{"compound": "Ag2HgSiSe2Te2", "space_group": "Cm", "system": "Cm order with 50% unlike pairs", "method": "PET-MAD-S 1.6 (machine-learned potential)", "V/N [Å³/atom]": 28.7}
{"compound": "Cr7Pt", "space_group": "I4/mmm", "method": "DFT-PBEsol", "remark": "doubtful", "net magnetic moment μ [μB per atom]": 0.30}
{"compound": "FeCoNi2B4", "space_group": "Pm", "system": "under uniaxial strain of +3% in the [100] direction", "method": "DFT-r2SCAN", "first-shell Co bond distance (max.) [Å]": 2.184, "mean ε_trans [%]": -0.953}
{"compound": "cubic perovskite CsMnCl3", "system": "-3% (001) biaxial strain", "method": "DFT-HSE06", "theoretical VBM–CBM gap [eV]": 5.51}
{"compound": "HfCdMg2", "space_group": "P4/mmm", "system": "constrained to the TiCdMg2 lattice", "method": "DFT-PBEsol", "theoretical VBM–CBM gap [eV]": 0.00}
{"compound": "RuFeCo4", "space_group": "Pmmm", "method": "DFT-PBEsol", "ΔEf [eV per atom]": 0.11}
{"compound": "InGaB2As4", "space_group": "P1", "system": "+1.5% biaxial strain in the (001) plane", "method": "DFT-HSE06", "theoretical lowest direct band-gap energy E_dir [eV]": 0.770}
{"compound": "SnSe", "space_group": "F-43m", "method": "DFT (LDA)", "energy relative to the I4/mmm phase [meV per atom]": 306.0}
{"compound": "CS14", "space_group": "R-3m", "method": "DFT (LDA)", "harmonic average of the effective mass of holes over crystal directions [m_0]": 3.100}
{"compound": "CdAl2HfO6", "space_group": "P-6m2", "method": "mBEEF", "power reflection coefficient at 589 nm [%]": 6.199, "refractive index n (λ = 589 nm)": 1.656, "Im(ñ) at 589 nm": 0.085, "refractive index n (λ = 193 nm)": 2.016, "Im(ñ) at 193 nm": 0.630}
{"compound": "RbMg4Bi3", "space_group": "P4/mmm", "method": "DFT-r2SCAN", "electron effective mass [m_0]": 0.38}
{"compound": "Pt3Ni4", "space_group": "Immm", "system": "spins ferromagnetic", "method": "DFT-PBEsol", "density of states within about 0.4 eV of the Fermi energy [states/eV per atom]": 1.508, "spin polarization near EF [%]": -38.47, "largest atomic spin magnetic moment [μ_B]": 0.672}
{"compound": "HfIr7", "space_group": "Fm-3m", "method": "GFN1-xTB (tight binding)", "K0 [GPa]": 162}
{"compound": "Au2ZnSiSeTe3", "space_group": "P1", "method": "PET-MAD-S 1.6 (machine-learned potential)", "K0 [GPa]": 23}
{"compound": "Pb2YNbO6", "space_group": "C2/m", "system": "+2.4% biaxial strain in (001), no Poisson relaxation", "method": "DFT-r2SCAN", "remark": "doubtful: two programs disagree under PBEsol", "strain energy Es [meV per atom]": 15.38}
{"compound": "Zr4HfSiN2", "space_group": "P-6m2", "system": "constrained to the Ti4HfSiN2 lattice", "method": "r2SCAN+rVV10", "density of states within about 0.2 eV of the Fermi energy [states/eV per atom]": 0.440}
{"compound": "Ca5Cd4Al", "space_group": "P4/mmm", "method": "DFT-r2SCAN", "remark": "doubtful", "density of states within about 0.2 eV of the Fermi energy [states/eV per atom]": 0.571}
{"compound": "Ba3Sc4O9", "space_group": "R-3", "method": "HSE06+BSE", "Eb^exc of the direct-exciton ground state [eV]": 0.463, "E_opt (first bright exciton) [eV]": 4.835, "n(589 nm) with excitonic effects": 2.164}
{"compound": "NaAlTe2", "space_group": "P-3m1", "method": "DFT-HSE06", "V/N [Å³/atom]": 26.8}
{"compound": "TiWMn", "space_group": "I4mm", "system": "+1% biaxial strain in the (110) plane", "method": "SevenNet-0 (machine-learned potential)", "remark": "doubtful: it relaxed to a cell whose proportions differ from the given one's by over 8%", "strain energy Es [meV per atom]": 2.119, "average in-plane stress (tensile positive) [GPa]": 2.153}
{"compound": "Ta2Mo9", "space_group": "C2/m", "system": "[001]–[010] shear strain: +2.25%", "method": "DFT (LDA)", "density of states within about 0.4 eV of the Fermi energy [states/eV per atom]": 0.536}
{"compound": "K2NaGeOF5", "space_group": "I4mm", "method": "DFT-PBEsol", "V/N [Å³/atom]": 14.0}
{"compound": "Ce2Rh3Al", "space_group": "R-3m", "method": "DFT-PBEsol", "ΔEf [eV per atom]": -0.82}
{"compound": "Al8PAs4Sb3", "space_group": "R3m", "method": "DFT-PBEsol", "harmonic average of the effective mass of holes over crystal directions [m_0]": 0.278}
{"compound": "BaAl2NbO6", "space_group": "I-42m", "method": "MACE-MPA-0 (machine-learned potential)", "ΔEf [eV per atom]": -2.68}
{"compound": "Hf2TaMoS8", "space_group": "P3m1", "method": "rVV10", "remark": "without LO-TO splitting", "highest phonon wavenumber at q = 0 (without LO–TO splitting) [cm-1]": 343}
{"compound": "Ba2Ag2HfSe4S", "space_group": "Cm", "method": "DFT-r2SCAN", "remark": "doubtful: it includes the strain energy of another functional's geometry", "ΔEf [eV per atom]": -1.48}
{"compound": "YAgSe2", "space_group": "C2/m", "method": "DFT-PBEsol", "harmonic average of the effective mass of holes over crystal directions [m_0]": 0.323}
{"compound": "NiPS3", "space_group": "C2/m", "system": "uniaxially strained by +3% along [100], zero transverse strain", "method": "DFT (LDA)", "net magnetic moment μ [μB per atom]": 0.00}
{"compound": "Ba3Mg2Cu2Bi4", "space_group": "P-3m1", "method": "vdW-DF3-opt2", "Hill shear modulus [GPa]": 24.31, "E_Hill [GPa]": 60.30, "elastic stiffness coefficient c11 [GPa]": 74.81, "elastic stiffness coefficient c12 [GPa]": 26.23, "elastic stiffness coefficient c13 [GPa]": 22.48, "elastic stiffness coefficient c33 [GPa]": 59.36}
{"compound": "C10H24P2O4", "space_group": "C2/m", "system": "under 2 GPa pressure", "method": "r2SCAN+D3(BJ)", "unit-cell edge length a [Å]": 11.03, "lattice constant b [Å]": 8.307, "ρ [g/cc]": 1.383, "⟨dNN⟩ [Å]": 1.201, "min. H–1NN distance [Å]": 1.087, "first-shell H bond distance (max.) [Å]": 1.434}
{"compound": "RbKInSb", "space_group": "P-6m2", "method": "DFT-HSE06", "theoretical VBM–CBM gap [eV]": 0.00}